DFT results

We ran PET-MAD-S 1.6 (machine-learned potential) on Si5GeSn4 (R3m) and found that its atomic volume is 26.1 Å³ per atom.
We ran r²SCAN on Y<sub>2</sub>S<sub>2</sub>Te (#139) (in the Bi<sub>2</sub>S<sub>2</sub>Te lattice) and found that its nearest-neighbor distance averaged over all atoms is 2.890 Å and its average nearest-neighbor distance at the 4-coordinate Y site is 2.663 Å.
When La4As2SSe2 (C2/m) (-2% uniaxial strain along [010]) is calculated with GGA-PBEsol, the electronic density of states near the Fermi level (within about 0.2 eV) is 0.401 states/eV per atom, the strain energy is 2.418 meV per atom and the uniaxial stress σ (positive in tension) is -1.373 GPa.
We ran vdW-DF-cx on NbCrB<sub>2</sub> (#38) and found that its electronic density of states near the Fermi level (within about 0.2 eV) is 0.534 states/eV per atom and its Fermi-surface average of v<sub>F</sub> is 3.765 10⁵ m/s.
We ran PET-OMat-S (machine-learned potential) on K<sub>2</sub>Al<sub>2</sub>S<sub>3</sub>Te (#5) (remark: without LO-TO splitting) and found that its top zone-centre optical mode is 423 cm-1.
When Ga<sub>6</sub>P<sub>2</sub>AsSb<sub>3</sub> (#156) is calculated with rSCAN (remark: doubtful: the cell isn't fully relaxed), the heat of formation is -0.29 eV per atom.
We ran HSE on In<sub>7</sub>P<sub>4</sub>As<sub>3</sub> (#160) (R3m-ordered, unlike-pair fraction 14%) and found that its theoretical E<sub>gap</sub> is 0.82 eV.
When Hf<sub>2</sub>Fe<sub>2</sub>Ir<sub>4</sub>CoNi<sub>3</sub>Ga<sub>4</sub> (#42) is calculated with GGA-PBEsol, the electronic density of states near the Fermi level (within about 0.4 eV) is 0.614 states/eV per atom, the spin polarization near E<sub>F</sub> is -42.74 % and the maximum atom-resolved spin moment is 2.511 Bohr magnetons.
When MnCoNi4 (Pmmm) is calculated with PBEsol+SOC, the electronic density of states near the Fermi level (within about 0.2 eV) is 1.355 states/eV per atom, the maximum atom-resolved spin moment is 2.286 Bohr magnetons and the largest orbital moment magnitude on any atom is 0.057 Bohr magnetons.
We ran r²SCAN on ordered MgSb<sub>0.5</sub>P<sub>1.5</sub> (#36) and found that its orientationally averaged effective hole mass (harmonic average) is 0.368 m_e, its isotropic shear modulus μ (Hill approximation) is 24.30 GPa, its VRH-averaged elastic modulus E is 64.02 GPa, its Poisson's ratio ν<sub>H</sub> in the Hill approximation is 0.317 and its isotropic aggregate V<sub>P</sub> is 5.569 km s⁻¹.
We ran HSE on ScHfAu4Si2 (Amm2) and found that its theoretical E<sub>gap</sub> is 0.00 eV.
We ran HSE on Rb2CuAgHfTe4 (C222) (at 4 GPa) and found that its theoretical lowest direct bandgap is 2.219 eV.